First-principles data

| crystal | space group | case | theory | remark | result |
|---|---|---|---|---|---|
| Hf3ZrC4 | P4/mmm | Nb substituting for Hf (site 1 of 2), 1 in 12 | OFR2 | - | mean density of states in a window of roughly ±0.4 eV centred on EF 0.152 states/eV per atom |
| Zr2Cr3Si | P6_3/mmc | neutral Zr vacancy, supercell size: 36 atoms | PBEsol | - | mean density of states in a window of roughly ±0.4 eV centred on EF 0.899 states/eV per atom |
| RuFeCoGa | F-43m | substitutional Zn on the Co site, with 12.5% zinc | optPBE-vdW | - | mean density of states in a window of roughly ±0.4 eV centred on EF 0.634 states/eV per atom; DOS spin polarization near EF 2.41 %; net spin magnetisation per cell 34.92 μB; largest on-site spin moment 2.846 μB |
| Zr3Ti3NiSb2 | P31m | - | r2SCAN | - | mean density of states in a window of roughly ±0.4 eV centred on EF 0.894 states/eV per atom |
| Ge2BiGaTe5 | R3m | neutral Bi interstitial, 36-atom cell | HSE06 | - | mean density of states in a window of roughly ±0.4 eV centred on EF 0.261 states/eV per atom |
| BaSrAl4Ge4 | Cmmm | - | HSE06 | - | mean density of states in a window of roughly ±0.4 eV centred on EF 0.165 states/eV per atom |
| Ba2Pt4Ga3Sb | C222 | substitutional Zn on the Pt site (site 1 of 3), 1 in every 12 substituted | r2SCAN+SOC | - | mean density of states in a window of roughly ±0.4 eV centred on EF 0.400 states/eV per atom |
| Hf4RhPd3 | Pm | Au substituting for Pd (site 2 of 3), 1 in 12 | PBEsol | - | mean density of states in a window of roughly ±0.4 eV centred on EF 0.766 states/eV per atom |
| ScPd14Ag | P4/mmm | neutral Pd vacancy (site 1 of 5), supercell size: 32 atoms | HSE06 | - | mean density of states in a window of roughly ±0.4 eV centred on EF 0.782 states/eV per atom |
| CaLa2InO | P2/m | - | HSE06 | - | mean density of states in a window of roughly ±0.4 eV centred on EF 0.418 states/eV per atom |
| Zr2C | P-3m1 | - | HSE06 | - | mean density of states in a window of roughly ±0.4 eV centred on EF 0.516 states/eV per atom |
| TiPtNiZn | I-4m2 | - | PBEsol | - | mean density of states in a window of roughly ±0.4 eV centred on EF 0.670 states/eV per atom |
| Mg3Zn8Al | R3m | substitutional Sn on the Al site, 1 in every 4 substituted | r2SCAN+SOC | doubtful | mean density of states in a window of roughly ±0.4 eV centred on EF 0.255 states/eV per atom |
| B2 IrAl | - | substitutional Co on the Ir site, 1 in every 16 substituted | revTPSS | - | mean density of states in a window of roughly ±0.4 eV centred on EF 0.218 states/eV per atom; DOS spin polarization near EF 24.33 %; net spin magnetisation per cell 1.386 μB; largest on-site spin moment 1.056 μB |
| Co4Pd3Ni3 | P3m1 | In substituting for Pd (site 1 of 3), 16.7% In | HSE06 | - | mean density of states in a window of roughly ±0.4 eV centred on EF 0.436 states/eV per atom; DOS spin polarization near EF -44.20 %; net spin magnetisation per cell 22.3 μB; largest on-site spin moment 2.330 μB |
| Sc4P3Te | P63/mmc | N substituting for P (site 1 of 2), 1 in 18 | PBEsol | - | mean density of states in a window of roughly ±0.4 eV centred on EF 0.252 states/eV per atom |